Crystal & Symmetry & Functional & Remark & Energy of mixing ΔE_mix (reference states: RuCo4Ag3 and RuNi4Ag3, both in space group Cm) [meV per atom] \\
\hline
triclinic Ag3 Co3 Ni1 Ru1 & P1 & HSE06 & doubtful: it includes the strain energy of another functional's geometry & -11.64 \\
RuCoNi3Ag3 & P1 & HSE06 & doubtful: it includes the strain energy of another functional's geometry & -3.570 \\
triclinic Ag6 Co3 Ni5 Ru2 & P1 & HSE06 & doubtful: it includes the strain energy of another functional's geometry & -6.878 \\